DFT results

Compound & Space group & Theory & Result \\
\hline
BiZnZr$_{6}$ & #200 & r2SCAN & Zr–Zr nearest-neighbor distance 2.72 Å; shortest Zr–Zn distance 3.11 Å; shortest Zr–Bi distance 3.15 Å \\
Pt$_{2}$RbO$_{3}$ & #166 & r2SCAN & shortest Pt–O distance 2.04 Å; shortest Rb–O distance 2.95 Å \\
Au$_{5}$RhLa$_{8}$ & #82 & r2SCAN & shortest La–Rh distance 2.80 Å; shortest La–Au distance 3.01 Å \\
CrLa$_{2}$Si$_{2}$ & #12 & r2SCAN & Si–Si nearest-neighbor distance 2.46 Å; shortest Cr–Si distance 2.62 Å; shortest La–Si distance 3.15 Å \\
Ag5MgSbO6 & P-31c & r2SCAN & shortest Sb–O distance 2.01 Å; shortest Ag–O distance 2.12 Å; shortest Mg–O distance 2.12 Å \\
C$_{7}$H$_{4}$N$_{2}$O$_{2}$Se & #4 & r2SCAN+rVV10 & shortest C–H distance 1.08 Å; shortest C–N distance 1.16 Å; shortest O–N distance 1.22 Å; C–C nearest-neighbor distance 1.38 Å; shortest C–Se distance 1.86 Å \\
Ga-1212 GaCu$_{2}$EuSr$_{2}$O$_{7}$ & - & r2SCAN+U & shortest Ga–O distance 1.83 Å; shortest Cu–O distance 1.93 Å; shortest Eu–O distance 2.42 Å; shortest Sr–O distance 2.46 Å \\
Al$_{3}$Cr$_{2}$ & #213 & r2SCAN & Cr–Cr nearest-neighbor distance 2.46 Å; shortest Cr–Al distance 2.73 Å \\